F16La16Ni7O24V [P1, No. 1] / r2SCAN+U / ρ 6.46 g/cm^3 / decomposition energy (negative if stable) 128 meV/atom
CuKRbTe4V [P2/c, No. 13] / r2SCAN+rVV10 / ρ 4.63 g/cm^3 / decomposition energy (negative if stable) 22 meV/atom / cohesion energy 3.29 eV per atom